{"compound": "Ga3In2BAs6", "space_group": "Pmm2, orthorhombic", "system": "neutral Ga antisite on the In site (Ga_In) (site 1 of 2), 24-atom supercell, elemental reference states", "method": "MACE-MPA-0 (machine-learned potential)", "ΔEf [eV]": -0.31}
{"compound": "SnGeSi4N8", "space_group": "I-4, tetragonal", "system": "neutral Ge interstitial (Ge_i), supercell size: 28 atoms", "method": "B3LYP", "computed largest Eg near the Fermi energy [eV]": 1.783, "computed energy gap between occupied and unoccupied states [eV]": 1.783}
{"compound": "AlInAsSb", "space_group": "P3m1, trigonal", "method": "SevenNet-l3i5 (machine-learned potential)", "V/N [Å^3/atom]": 29.9}
{"compound": "Pd11Mn", "space_group": "Immm, orthorhombic", "method": "r²SCAN", "remark": "not the ground state", "lattice parameter along the a axis [angstrom]": 3.906, "lattice parameter b [angstrom]": 7.828, "c [angstrom]": 11.72}
{"compound": "Zn2NiScY2", "space_group": "P2/m, monoclinic", "method": "MACE-MPA-0 (machine-learned potential)", "θD from the mean sound velocity [K]": 308.0}
{"compound": "RbNbCl6", "space_group": "R-3", "system": "(11-20) surface, 4.7 Å film", "method": "HSE", "E_surf [J/m^2]": 0.02}
{"compound": "Al2Ni3", "space_group": "Fdd2, orthorhombic", "system": "substitutional Co on the Ni site (Co_Ni) (site 1 of 2), on 1 of 18 sublattice sites", "method": "LDA", "remark": "doubtful: it includes the strain energy of another functional's geometry", "substitution energy E_sub [eV]": 0.49}
{"compound": "In6NP4As", "space_group": "P3m1, trigonal", "system": "substitutional Ge on the In site (Ge_In) (site 2 of 6), on 1 of 18 sublattice sites", "method": "GGA-PBEsol", "remark": "doubtful", "substitution energy E_sub [eV]": 0.62}
{"compound": "W2Nb2TaSi10 (001)", "space_group": "Fmmm, orthorhombic", "system": "11.4 Å thick layer", "method": "vdW-DF2", "remark": "doubtful: it includes the strain energy of another functional's geometry", "E_surf [J/m^2]": 1.91}
{"compound": "TlHfS2Cl", "space_group": "P21/m", "system": "(100) surface, 16.0 Å film", "method": "revTPSS", "E_vac − E_VBM [eV]": 5.72}
{"compound": "InCoIrSc (110)", "space_group": "F-43m, cubic", "system": "4.4 Å thick layer", "method": "HSE", "computed band gap Eg [eV]": 0.00}
{"compound": "MoW3Nb3Ta", "space_group": "R3m, rhombohedral", "system": "neutral Nb antisite on the W site (Nb_W) (next to 1 Mo, 4 Nb, 3 Ta and 6 W), supercell size: 32 atoms", "method": "GGA-PBEsol", "DOS within ~0.4 eV of EF [states/eV per atom]": 0.740}